Computed values

## LaMgZn (11-21) (space group P-62m), MgZn termination above La and, on the other side, 2 Zn termination above 2 La
r²SCAN results
γ_avg: 0.92 J/m^2
average isotropic surface stress (positive = tensile): 0.6 N/m